* cubic hafnium oxide in No. 225: rSCAN electron effective mass 0.86 m_e
* tetragonal F2HIn in No. 123, keeping the ScHF2 lattice: DFT (PBE) electron effective mass 0.30 m_e
* monoclinic AlN7Y6 in No. 12: DFT-LDA (remark: doubtful: the gap is so narrow that the bands may be inverted) electron effective mass 0.20 m_e
* hexagonal BaHfO9Si3 in No. 188: DFT (r2SCAN) electron effective mass 0.61 m_e
* monoclinic ordered MoS0.25Se1.75 in No. 6, +1.2% axial strain in the [100] direction: rev-vdW-DF2 (remark: doubtful) electron effective mass 0.67 m_e
* trigonal C6Si5Zr in No. 156: DFT (PBEsol) electron effective mass 0.84 m_e
* monoclinic ordered CdS0.6Se0.4 in No. 8, (001) plane strained biaxially by +3%: DFT (PBE) electron effective mass 0.08 m_e
* monoclinic AlGaIn2N8Sc4 in No. 8, +4.5% axial strain in the [010] direction: DFT (PBEsol) electron effective mass 0.44 m_e
* Li3TaO4 in Pmn21, +0.5% uniaxial strain along [001]: DFT (PBE) electron effective mass 0.68 m_e
* Ge2HfN4 in Pm, +4.5% biaxial strain in the (010) plane: DFT (PBE) electron effective mass 0.27 m_e
* tetragonal CuO6Pb2Te in No. 87, +2% (001) biaxial strain, out-of-plane dimension fixed: PBE+U electron effective mass 1.69 m_e
* monoclinic ordered Ge1.5Sn1.5N4 in No. 6: DFT (PBE) electron effective mass 0.14 m_e
* monoclinic Al2AsIn2P3 in No. 6: DFT (PBEsol) electron effective mass 0.32 m_e
* trigonal Ga2InP3 in No. 156: DFT (r2SCAN) electron effective mass 0.11 m_e
* fluorite thorium dioxide, (001) plane strained biaxially by -1%: PBEsol+D3(BJ)-ATM (remark: doubtful) electron effective mass 1.40 m_e
* orthorhombic I3InTl2 in No. 65: DFT-LDA electron effective mass 0.25 m_e
* tetragonal BaCaO6Ti2 in No. 123: DFT (PBE) electron effective mass 0.60 m_e
* orthorhombic scandium oxide in No. 33: r²SCAN+SOC (remark: doubtful) electron effective mass 7.31 m_e
* trigonal C2HfSi in No. 156: DFT (PBE) electron effective mass 0.77 m_e
* orthorhombic Cd2Se4TeZn3 in No. 44, (001) plane strained biaxially by +3%: revPBE electron effective mass 0.07 m_e
* orthorhombic BaCaO6Zr2 in No. 25: DFT (PBE) electron effective mass 0.68 m_e
* monoclinic ordered Sb2S1.5Se1.5 in No. 6, +1% uniaxial deformation along [010], cell otherwise fixed: r²SCAN+D3(BJ) electron effective mass 0.39 m_e
* rhombohedral GeMg2O6Si in No. 146: DFT (PBEsol) electron effective mass 0.38 m_e
* monoclinic In4OTe5 in No. 8: mBJ electron effective mass 0.23 m_e